DFT results

Q: What does HSE06 give for C<sub>28</sub>H<sub>12</sub>F<sub>4</sub>N<sub>4</sub>O<sub>2</sub>S<sub>2</sub> (space group P-1, No. 2)?
A: The calculated band-gap energy is 0.75 eV.

Q: What does HSE06 give for InVO4 (space group C2/m)?
A: The calculated band-gap energy is 3.42 eV.